Simulation summary

| Crystal | Space group | System | Functional | Remark | Result |
|---|---|---|---|---|---|
| Ca$_{2}$ZrPd$_{9}$ | P4/mmm, No. 123 | neutral Ca vacancy defect, 24-atom cell, from the pure elements | DFT (LDA) | doubtful: it includes the strain energy of another functional's geometry | formation enthalpy 4.72 eV |
| Hf2Sn2S5Se3 | Pm | As substituting for S (site 2 of 5), 1 in 10 | HSE06+D3(BJ) | doubtful: it includes the strain energy of another functional's geometry | ΔE$_{sub}$ 3.19 eV |
| Ba$_{3}$SrFe$_{2}$O$_{9}$ | P$\bar{3}$m1, No. 164 | - | PBE0 | not the ground state | calculated largest gap near E$_{F}$ 1.914 eV; calculated electronic gap between occupied and empty levels 1.914 eV; largest atomic spin magnetic moment 2.794 μ_B |
| ordered W$_{0.5}$Mo$_{0.5}$ | Fd$\bar{3}$m, No. 227 | (111) surface plane, 7.3 Å film | hybrid DFT (HSE06) | - | calculated VBM–CBM gap 0.00 eV |